Crystal  Symmetry  Method  Result
hexagonal Ni3Co2Sb  P6_3/m  r²SCAN  shear modulus 53 GPa; Young's modulus 138 GPa
orthorhombic Cs2SiCl4  Pnma  r²SCAN+rVV10  crystallographic density Dx 3.09 g/cc; cohesive energy (E_coh) 3.42 eV atom⁻¹
Cu2Sb-type manganese aluminum germanide (110)  -  r²SCAN  vacuum work function 4.10 eV
orthorhombic OsSeS  Pca2_1  r²SCAN  magnetization M 0.00 μB per atom
monoclinic Sr14K2Ge3Te9 (10-1)  P2  r²SCAN+rVV10  surface energy 0.63 J/m²
tetragonal Al12K3O4N10  P-42m  r²SCAN+rVV10  volume per atom 15.3 A^3/atom
calcite-type aluminum orthoborate  -  HSEsol  enthalpy of formation -2.93 eV atom⁻¹
monoclinic In6S7 (hexaindium heptasulfide)  P2_1/m  r²SCAN  enthalpy of formation -0.71 eV atom⁻¹
trigonal Zr4P2Te3  P-3m1  r²SCAN+rVV10  magnetization M 0.00 μB per atom
GdTiNbO6  Pna21  r²SCAN  energy gain of the FM state over the most stable alternative spin configuration -1 meV per magnetic atom
monoclinic HfNiY2O6 (010)  P2_1/c  r²SCAN+U  surface energy 1.50 J/m²
orthorhombic SnGaNi  Cmce  r²SCAN  bulk modulus 110 GPa
orthorhombic Pb2MgWO6 (lead magnesium tungstate)  Pnma  r²SCAN+rVV10  enthalpy of formation -2.15 eV atom⁻¹
tetragonal Os3YNaSi3  P4/nmm  r²SCAN  shear modulus 62 GPa; Young's modulus 157 GPa
monoclinic SrTeO3 (strontium tellurite)  P2_1/c  r²SCAN  bulk modulus 48 GPa
orthorhombic Pd3K6Br4Cl8  Amm2  r²SCAN+rVV10  magnetization M 0.00 μB per atom
Mg3Cd2S5  I-4m2  HSE06  theoretical bandgap energy 3.14 eV
CuAu-ordered InAlAs2  P-4m2  HSE06  magnetization M 0.00 μB per atom
tetragonal La4SbO4Cl2  I4/mmm  r²SCAN+rVV10  bulk modulus 74 GPa
CrIr2  Immm  r²SCAN  magnetization M 0.00 μB per atom
cubic Pa3P4 (310)  I-43d  r²SCAN  surface energy 1.48 J/m²
triclinic Nb3Ag2O9  P1  r²SCAN  bulk modulus 149 GPa
trigonal Cu19Li8Na2  P-3m1  r²SCAN+rVV10  bulk modulus 68 GPa
CuHgI3  C2221  r²SCAN+rVV10  enthalpy of formation -0.27 eV atom⁻¹